Simulation summary

With r²SCAN+rVV10, we obtain for orthorhombic Cs2AgHgBr5 (Cmc21, No. 36) an energy above hull of 33 meV/atom, a cohesive energy of 2.61 eV/atom, a density of 5.00 g/cm³ and a formation energy with spin-orbit coupling of -1.178 eV/atom.
Calculations on hexagonal Gd5CuBi3 (P63/mcm, No. 193) with r²SCAN+rVV10 yield a volume of 27.2 Å³ per atom.
Calculations on orthorhombic La4PdPt3 (Pmm2, No. 25) with r²SCAN yield a colour CIELAB (L*) of 71, a colour CIELAB (a*) of 4, a colour CIELAB (b*) of -2 and a colour CIELAB (C*) of 5.
With r²SCAN, we obtain for rhombohedral Rh2PtSn4 (R-3m, No. 166) a bulk modulus of 131 GPa.
With r²SCAN+rVV10, we obtain for monoclinic Ge(BF4)2 (C2, No. 5) an elastic constant (C11) of 56.9 GPa, an elastic constant (C12) of 11.4 GPa, an elastic constant (C13) of 27.4 GPa, an elastic constant (C22) of 44.3 GPa, an elastic constant (C23) of 10.7 GPa and an elastic constant (C33) of 45.5 GPa.
Calculations on ThReB4 (Cmmm) with r²SCAN yield a formation energy of -0.58 eV per atom.
With r²SCAN, we obtain for monoclinic SrAg2SnF8 (P2/m, No. 10) a distance to the next valence band of 0.17 eV.
Calculations on Ba2IrZn2 (C2/m) with r²SCAN yield a states at the Fermi level per eV per atom of its element (Ba 5d) of 0.66, a states at the Fermi level per eV per atom of its element (Ir 5d) of 0.35 and a states at the Fermi level per eV per atom of its element (Zn 3d) of 0.007.
Calculations on cubic InMo4Se8 (F-43m, No. 216) with r²SCAN yield an electrons per atom (filled shells, In 5s) of 1.0, a band centre from the valence band top (filled shells, In 5s) of -6.69 eV, an electrons per atom (filled shells, In 5p) of 1.6, an electrons per atom (filled shells, Mo 4d) of 5.2, a band centre from the valence band top (filled shells, Mo 4d) of -2.41 eV and an electrons per atom (filled shells, Se 4p) of 4.3.
With r²SCAN+U, we obtain for rhombohedral NiCo2RhO6 (R3, No. 146) a plasma frequency of 0.75 eV, a rms Fermi velocity of 0.88 ×10⁵ m/s, a resistivity times mean free path of 84.3 ×10⁻¹⁶ Ω m², a lowest plasma frequency of 0.62 eV, a highest plasma frequency of 0.81 eV and a resistivity times mean free path along best axis of 76.2 ×10⁻¹⁶ Ω m².
With r²SCAN+rVV10, we obtain for trigonal Pd2InTe3 (P-3m1, No. 164) a unscreened plasma energy of free electrons of 3.53 eV, a least unscreened plasma energy over polarisations of 3.04 eV, a lowest plasmon of 16.26 eV, a plasmonic quality −ε1/ε2 at 633 nm of 0.42, a sunlight absorbed by an opaque piece of 35 % and a daylight through a 10 nm film of 21 %.
Calculations on monoclinic KSmP2S7 (P21/c, No. 14) with r²SCAN yield a shear modulus of 12.0 GPa, a Young's modulus of 30.7 GPa, a Poisson ratio of 0.28, a density of 2.89 g/cm³, a hydrostatic bulk modulus of 22.3 GPa and a universal anisotropy index of 0.99.
With r²SCAN, we obtain for trigonal Mg3Ag2Ga4Al2 (P-3m1, No. 164) an elastic constant (C11) of 124 GPa, an elastic constant (C12) of 68.1 GPa, an elastic constant (C13) of 30.3 GPa, an elastic constant (C33) of 121 GPa, an elastic constant (C44) of 24.7 GPa and an elastic constant (C14) of 2.9 GPa.
Calculations on LaY2Pd2Al7 (R-3m) with r²SCAN yield a permittivity at 633 nm (ε1) of 4.1 and a permittivity at 633 nm (ε2) of 22.
Calculations on Ba2Al2S5 (C2/c) with r²SCAN+rVV10 shifted to the HSE06 gap yield an onset of direct absorption at 1 per μm of 4.56 eV, a calculated onset above band gap of 0.32 eV, an onset of direct absorption at 10 per μm of 4.94 eV, a direct absorption at 589 nm of 0.00 per μm and an efficiency of an ideal solar cell 0.5 μm thick by direct absorption of 0.0 %.
With r²SCAN, we obtain for tetragonal CaLaMgZn (P4mm, No. 99) a colour CIELAB (L*) of 83, a colour CIELAB (a*) of 0.00, a colour CIELAB (b*) of 1 and a colour CIELAB (C*) of 1.